DFT results

## zinc-blende NbN (space group F-43m), at 1.5 GPa
PBEsol+DMFT results
theoretical band gap: 0.00 eV
measured: NbN (δ, cubic, Fm-3m) at ambient pressure: band gap = 0 eV (a metal, no gap)

## ordered Mg0.5Hg0.5S (space group Cm), +1% biaxial strain in the (001) plane
r2SCANh results
theoretical band gap: 2.03 eV

## ordered Cd0.125Zn0.875O (space group P3m1)
r2SCAN results
theoretical band gap: 0.56 eV

## BePbPSb (space group Cc), on the lattice of BeSnPSb
SCAN results
theoretical band gap: 0.00 eV